Simulation summary

crystal  symmetry  case  functional  remark  result
Co3Si2  P-3m1  (0001) surface, 9.3 Å film  r²SCAN  doubtful: it includes the strain energy of another functional's geometry  surface energy per unit area 2.15 J/m2
Ga3B5N4As4  Cm  neutral arsenic antisite on the gallium site (As(Ga)) (next to 1 N), 32 atoms per supercell, pure elements as reference  PET-MAD-S 1.6 (machine-learned potential)  -  defect formation energy 0.43 eV